A neutral C vacancy defect in KAg3CdC6N6 (space group P312, #149) (34-atom supercell, referenced to the pure elements) was studied in DFT (LDA) (remark: doubtful: it includes the strain energy of another functional's geometry), where its defect formation energy equals 3.75 eV. Within DFT-HSE06, a neutral Al vacancy (site 1 of 2) in Ga3AlAs4 (space group R3m) (48-atom cell, from the pure elements) (remark: doubtful: it includes the strain energy of another functional's geometry) is found to have a defect formation energy of 4.80 eV. A neutral O vacancy defect (next to 1 Ru and 1 Ti) in Ba2TiRuO6 (space group P4/mmm, #123) (40-atom supercell, referenced to the pure elements) was studied in DFT-PBEsol, where its defect formation energy equals 3.97 eV. A neutral S vacancy (site 4 of 4) in In3Ga3S8 (space group Imm2) (28-atom cell, from the pure elements) was studied in optPBE-vdW (remark: doubtful: it includes the strain energy of another functional's geometry), where its defect formation energy equals 1.38 eV. Within HSE06+D3(BJ), a neutral Hg antisite on the Te site in HgTeSe2 (space group C2/m, #12) (36-atom supercell, referenced to the pure elements) (remark: doubtful: it includes the strain energy of another functional's geometry) is found to have a defect formation energy of -0.12 eV. A neutral Si vacancy defect (site 1 of 3) in SnSi5Ge6 (space group P2, #3) (24-atom supercell, referenced to the pure elements) was studied in DFT (LDA) (remark: doubtful: it includes the strain energy of another functional's geometry), where its defect formation energy equals 2.38 eV. Within BEEF-vdW, a neutral Cu vacancy in Co2Ni3Cu (space group P-3m1) (36-atom cell, from the pure elements) (remark: doubtful: it includes the strain energy of another functional's geometry) is found to have a defect formation energy of 1.19 eV. Within DFT-r2SCAN, a neutral W vacancy in NbWS3Te (space group Pm) (36-atom cell, from the pure elements) (remark: doubtful: it includes the strain energy of another functional's geometry) is found to have a defect formation energy of 4.05 eV.